{"compound": "amorphous SiO2 with 4.1 OH per nm²", "system": "(cyclopentadienyl)tris(dimethylamido)hafnium adsorbed on a full inhibitor layer of butyl(dimethylamino)dimethylsilane (bound by SiMe2(nBu)(NMe2) + H* → SiC6H15* + C2H7N; 2.1 per nm²), 1.45 nm² cell", "method": "transition-state theory on r2SCAN+rVV10", "remark": "not checked against measurements; one patch of a glass that a learned potential made; the slab has a lower form; with estimated vibrations", "Arrhenius activation energy of molecular desorption (250 °C) [eV]": 0.65, "log10 of the prefactor of molecular desorption in s⁻¹ (250 °C)": 19.1, "log10 of the rate constant of molecular desorption in s⁻¹ (150 °C)": 11.4, "log10 of the rate constant of molecular desorption in s⁻¹ (250 °C)": 12.9}